Simulation summary

a mean-field microkinetic model on r2SCAN+rVV10//rev-vdW-DF2 (worse than guessing on published processes) run on thermal ALD of MoSi₂ on Si-terminated tetragonal MoSi₂(112) from Mo(N(CH₃)₂)4, then SiH₄, doses: 10 Pa for 2 s then 100 Pa for 10 s, with 5 s purges (remark: this model missed its lab check; growth from the precursor alone may be false; the model has no sink for the precursor's carbon, so any that stays limits growth; unlimited, CVD-like growth from an endless supply of gas, with solid Si3N4 favoured) finished: net growth per cycle (GPC) of Mo at 300 °C = 13 atoms/nm², net growth per cycle (GPC) of Si at 300 °C = 25 atoms/nm²
DFT (PBEsol) run on Ru-for-Sc substitution at the CSL interface of Al₃Sc(111) and WC-type TaN(0001) (N-terminated), areal solute density 1/0.87 nm⁻², commensurate 1:4 surface cells, θ = 0°, ε(TaN) = -1.6%, -1.6% (remark: the same calculation in r2SCAN missed its lab check; an idealized interface, with no sites tried inside the TaN; the conductor would break within itself first; the fracture surfaces are metastable) finished: Rice-Wang ΔW_sep per solute, solute retained on the cleaved Al₃Sc surface (< 0 embrittling) = -0.73 eV
LAK on r2SCAN geometries run on amorphous 1:1:4 indium-gallium-zinc oxide, Ga atom (bonded to 4 O; 3.67 Å from the defect) at an O vacancy holding two H (charge 0; as two H on metals; the missing O was bonded to 2 In and 2 Zn; nearest metals In at 2.0 Å, Zn at 2.1 Å, Zn at 2.2 Å, In at 2.9 Å and Ga at 3.1 Å) (remark: such values missed their lab check; a learned potential made the glass) finished: NQCC C_Q for Ga-71 = -25.5 MHz
TASK run on near-interfacial N_i defect in an a-SiO₂/a-InGaZnO₄ stack, 1.8 Å into the amorphous InGaZnO4 from interface 2, bonded to 1 Ga + 2 O at charge +3, bonded to 1 In + 1 O + 1 Si + 1 Zn at charge -1 (remark: one site in one model; the glass itself may hold the carrier; not converged with the cell's size; the same calculation in HSE06 missed its lab check) finished: +3/+2 trap level above the valence band edge of amorphous InGaZnO₄ = 0.52 eV, +2/+1 trap level above the valence band edge of amorphous InGaZnO₄ = 0.06 eV
PBEsol ΔSCF on r2SCAN+rVV10 geometries run on bare θ-TaN(0001), ending in Ta, C atom (in C2H5O; bonded to 3 H and C) of reacted EtOH (split into C2H5O (on Ta) and H (on Ta)), adsorbed at a surface density of 1.12 × 10¹⁴ per cm² (remark: not checked against measurements; the surface is metastable, as it has a lower form; other products may be lower) finished: core-level C 1s binding-energy shift (relative to C bonded to 3 H and C in gaseous EtOH, after adding the adsorbate-free surface's work function) = -0.71 eV
ωB97X-D3(BJ) run on abstraction reaction IrH(PF₃)₄ + NH₂ → Ir(PF₃)₄ + NH₃ in the gas phase finished: reaction entropy change ΔS at 298 K and a pressure of 1 bar = 3.8 J/(mol K), ZPE correction to ΔH_rxn = 17.6 kJ/mol
rev-vdW-DF2 run on C/Co(0001) (ferromagnetic), carbon coverage of 2.1 nm⁻², most stable position finished: greatest distance moved by a host atom = 0.08 Å, host deformation energy = 0.11 eV
HISS run on sapphire (Al₂O₃), interstitial copper, μ_tot(q = 0) = 1 μB, μ_tot(q = -1) = 0 μB, q = -1 in a metastable atomic configuration (remark: one charge is never the lowest (negative U); one vibration describes it poorly; such values missed their lab check) finished: Huang-Rhys parameter for charge state 0, from the relaxed geometry of charge state -1 = 68, effective mode energy in charge state 0, one-dimensional 0/-1 configuration coordinate = 21 meV, Huang-Rhys parameter for charge state -1, from the relaxed geometry of charge state 0 = 59, effective mode energy in charge state -1, one-dimensional 0/-1 configuration coordinate = 22 meV, emission linewidth at 0 K for hole capture by the -1 charge state = 0.57 eV
HISS run on monoclinic HfO2 (P21/c), Ti on Hf's site next to interstitial N, net spin 1 μB at charge 0 and 0 μB at charge -1 (remark: one charge is never the lowest (negative U); such values missed their lab check) finished: vertical emission energy for radiative electron capture at charge state 0 = 1.79 eV, vertical photoionisation energy for electron release from charge state -1 = 5.04 eV
r2SCAN+rVV10 run on MgZnSe₂ (magnesium zinc selenide) (P4̄m2, #115), barium-for-zinc substitution, atomically ordered alloy finished: barium Bader net charge at a total defect charge of 0 = 1.43 e
r2SCAN+rVV10 run on MoS₂ (6L, AbA-BcB-AbA-BcB-CaC-BcB), stacking written from the bottom layer up, anion sites capitalized (remark: not checked against measurements) finished: interlayer binding energy per unit area per interface = 22.18 meV Å⁻²
r2SCAN+rVV10 run on GaN(0001) with three F for every four top Ga atoms, after adsorption of 1.0 HF per nm², simulation cell with a 1.05 nm² cross-section parallel to the surface (remark: the polar slab has an unscreened field) finished: average Bader charge, before surface modification, on surface F atoms that receive 1 added H = -0.75 e, mean net atomic charge (Bader) after modification, surface F with 1 added H neighbours = -0.75 e
hybrid DFT (HSE06) run on hafnon (HfO₄Si), complex formed by interstitial hydrogen and a lanthanum-for-hafnium substitution, charge +2, spin 1, about C1 symmetry, nucleus: La with 8 O at 2.33 to 2.47 Å and 1 H at 2.65 Å, part of the defect, 4.78 Å from the atom with the most spin (remark: the defect's images may have set the spin's place; the isotropic part lacks core polarization) finished: principal ¹³⁹La hyperfine coupling of smallest magnitude = 11.2 MHz, intermediate-magnitude principal value of the HFC tensor A(¹³⁹La) = 18.9 MHz, largest-magnitude principal value of the HFC tensor A(¹³⁹La) = 23.0 MHz
DFT (r2SCAN) run on non-crystalline In-Ga oxide of metal composition In:Ga = 1:2, In atom (bonded to 6 O; 3.53 Å from the defect) at interstitial H (charge -1; as H on metal; nearest metals Ga at 1.7 Å, Ga at 1.9 Å, In at 3.3 Å, Ga at 3.4 Å and Ga at 3.4 Å) (remark: such values missed their lab check, which had only other elements; a learned potential made the glass; usually not the lowest form at this charge) finished: ¹¹⁵In quadrupole coupling C_Q (eQV_zz/h) = 162 MHz, electric-field-gradient (EFG) asymmetry η = 0.86
DD-r2SCAN run on wurtzite AlN (P63mc), Ca on Al's site next to Zn on Al's site, in its lowest form at each charge (remark: not checked against measurements) finished: relaxation volume in charge state 0 = 15.6 Å3, slope of the defect formation energy versus biaxial strain in the (001) plane (tensile positive) for charge state 0 = -383 meV/%, strain sensitivity of the defect formation energy under [100] uniaxial tensile stress, signed minimum over orientations (q = 0) = -137 meV/%, maximum ∂E_form/∂ε over orientations, uniaxial tension along [100] with lateral relaxation, charge state 0 = -136 meV/%
r2SCAN on r2SCAN+rVV10 geometries run on unsupported 4-cation-layer (010) slab cleaved from ferroelectric o-ZrO₂ (Pca21), c as the polar axis, uptake of 2 H₂O per surface in a 27 Å² cell (remark: the same calculation in r2SCAN+rVV10 missed its lab check; the bare film is only metastable; it may have no barrier to the lower form; only metastable) finished: energy of adsorption on the initially bare film, per H₂O (negative when energetically favoured) = -1.681 eV
PBEsol on HSE06 geometries run on rock-salt MgO, complex formed by interstitial hydrogen and an aluminum-for-magnesium substitution, charge +1, spin 1/2, about Cs symmetry, nucleus: Al with 6 O at 1.89 to 1.99 Å, part of the defect, 3.5 Å from the atom with the most spin (remark: this charge is never the stable one; the isotropic part lacks core polarization) finished: ²⁷Al isotropic hyperfine coupling constant = 14.9 MHz, ²⁷Al anisotropic hyperfine constant b (A∥ = a + 2b) = 1.13 MHz
r2SCAN on r2SCAN+rVV10 geometries run on chlorine-passivated Si₀.₅Ge₀.₅(100)-2×1 surface (one Cl on each dimer atom), surface Si atom (bonded to Si and 3 Ge, and to N of the adsorbate; 2.8 Å below the adsorbate-free surface's top heavy atom) beside intact adsorbed NH3, adsorbed at a surface density of 0.82 × 10¹⁴ per cm² (remark: one random arrangement of the alloy) finished: net Bader charge of the silicon atom in the ground state = 0.77 e, Si Bader charge (core-hole state, incl. hole charge) = -0.38 e
B2GP-PLYP-D3(BJ)//ωB97X-D3(BJ) run on gas-phase ion-pair formation e⁻ + NbF5(NCMe) → NbF4(NCMe)⁺ + F⁻ + e⁻, NCMe: acetonitrile (remark: not checked against measurements) finished: thermodynamic threshold (T = 0 K) = 8.78 eV
optB88-vdW//rev-vdW-DF2 run on the reaction CH3CHCHC* → CH3CCHC* + H* on Al/Cu-terminated θ-CuAl2(101) (remark: the same calculation in rev-vdW-DF2 missed its lab check; the surface itself rearranges) finished: activation energy from the adsorbed reactant = 1.09 eV
LC-ωPBE-D3(BJ)/SMD//B3LYP-D4 run on NH₃-assisted hydrolysis of the Si–O bond at Si(OH)₂-O in ring Si(OH)₂O(SiH₂O), a cluster model of strained SiO₂, in aqueous solution, 3 additional explicit water molecules, 1 M etchant, associative mechanism (remark: this method missed its lab check) finished: ΔG‡ at 25 °C (maximum rise in G from the reactants or any prior minimum) = 26.2 kJ/mol, log10 k (Eyring, per bond, k in s⁻¹, 25 °C, 1 M etchant) = 8.2
HSE06 on r2SCAN geometries run on non-crystalline In-Zn oxide of metal composition In:Zn = 1:2, O atom (bonded to 2 In and 1 Zn; 3.66 Å from the defect) at an O vacancy with two H 4.1 and 4.2 Å away (charge 0; as two H on metals; the missing O was bonded to 4 In; the metals nearest to the vacant site are In at 2.3 Å, In at 2.6 Å, In at 2.6 Å, In at 2.8 Å and Zn at 3.0 Å) (remark: such values missed their lab check; a learned potential made the glass) finished: ¹⁷O QCC (C_Q) = 3.82 MHz
optB88-vdW//rev-vdW-DF2 run on Ni(CH3C(CH2)CH3)(tmeda)Cl adsorbed on Al-terminated Ni2Al3(10-11), tmeda: tetramethylethylenediamine (remark: the same calculation in rev-vdW-DF2 missed its lab check; a pose with a barely broken bond is lower; some starts fell apart, so it may be short-lived) finished: formation energy E_f with respect to solid nickel and gaseous CH₄, NH₃, HCl and H₂ = 6.73 eV
TASK on r2SCAN geometries run on ZnTe (F-43m) with Al on 1.56% of the Zn sites (2.8×10²⁰ cm⁻³), periodic array of neutral dopants, at the undoped r2SCAN+rVV10 lattice, no spin-orbit coupling (remark: the same calculation in HSE06 missed its lab check; the sampled k-points may miss some valleys) finished: EF relative to the VB edge = 2.992 eV, optical band gap widening = 0.411 eV, electron optical mass = 0.257 m₀, unscreened plasma energy ħω_p = 1.22 eV
rev-vdW-DF2 run on reaction Sc(MeCp)3* + H* → Sc(MeCp)2* + MeCpH* on Al/Sc-terminated Al3Sc(111) precovered with 6.9 H per nm², 2.03 nm² cell, MeCpH: 1-methylcyclopentadiene (remark: this method missed its lab check on clean surfaces' barriers; the surface itself rearranges; the layer rearranges into a higher form than its reference, and a lower one may exist; the search may have missed a lower arrangement of the layer; the path may rise further; the barrier may be too low, as DFT didn't follow the whole path; only an estimate, as no saddle converged) finished: activation barrier with respect to the separately adsorbed reactants = 1.48 eV
PBEsol on r2SCAN geometries run on Ag_i in amorphous GeSe₂, net charge +1, Fermi energy at midgap, cell average over ground-state sites (remark: not checked against measurements; a learned potential made the glass; the guest binds to a flaw of the glass in some cells; the glass settled further in some cells) finished: solution energy relative to bulk Ag = 0.15 eV, insertion energy relative to an isolated Ag atom = -2.94 eV
LAK on r2SCAN geometries run on InGaZnO₄ quenched into the amorphous state at 3 K ps⁻¹, Ga atom (bonded to 4 O; 3.69 Å from the defect) at an O vacancy with one H 2.2 Å away (charge -1; as H on metal; the missing O was bonded to 2 Ga and 1 Zn; the metals nearest to the vacant site are Ga at 1.6 Å, Ga at 1.6 Å, Zn at 2.1 Å, Ga at 3.2 Å and Zn at 3.4 Å) (remark: such values missed their lab check; a learned potential made the glass; metals trap two of the electrons, and in HSE06 such forms are almost never as stable as charge +1) finished: NQCC C_Q for Ga-71 = -20.4 MHz
optB88-vdW//rev-vdW-DF2 run on Si₃H₈* + F* → SiH₃SiH₂SiH₂* + HF* step on Si-terminated WSi₂(112) (tetragonal phase) at 14.5 nm⁻² F precoverage, 1.24 nm² of surface per periodic cell (remark: the same calculation in rev-vdW-DF2 missed its lab check on clean surfaces' barriers; the surface itself rearranges; the layer rearranges into a lower form than its reference; the layer has a lower arrangement that the search missed; may include a further rebuilding of the surface) finished: activation barrier with respect to the separately adsorbed reactants = 1.94 eV
PBE0-D3(BJ)//ωB97X-D3(BJ) run on gas-phase dissociative electron attachment e⁻ + TaCl3(OiPr)2 → TaCl2(OiPr)2 + Cl⁻ (remark: not checked against measurements) finished: thermodynamic threshold (T = 0 K) = 0.68 eV
r2SCAN+rVV10 run on amorphous Si₃N₄ slab bearing 4.3 NH₂ and 4.3 NH per square nanometer of surface, etch step (*N)3Si(OH) + H2O(g) → (*N)2Si(OH)2 + *NH (H2O breaking the Si-N back bond), attack on the 1.77 Å bond of the Si with pre-reaction bonds to O (1.65 Å) and N (1.74, 1.75, 1.77 Å), in a cell of 1.16 nm² (remark: not checked against measurements; its edge-sharing tetrahedra may be unusually reactive; one patch of a glass that a learned potential made; one site of one small amorphous model; the surface is metastable, as it has a lower form) finished: reaction energy ΔEr (product relative to isolated reactants) = 0.56 eV
HISS run on N on O's site near the interface of Al2O3 on Al0.25Ga0.75N(0001), 4.5 Å into the amorphous Al2O3 from interface 2, the N face, (000-1), of Al0.25Ga0.75N against Al2O3, at a site bonded to 3 Al (remark: one site in one model; the same calculation in HSE06 missed its lab check) finished: ε(+1/0) − E_VBM, Al₀.₂₅Ga₀.₇₅N = 1.76 eV, ε(0/-1) − E_VBM, Al₀.₂₅Ga₀.₇₅N = 2.41 eV
RPBE run on single phosphorus atom on the (211) face of molybdenum (remark: not checked against measurements) finished: Ead, free-atom reference (negative for exothermic adsorption) = -5.444 eV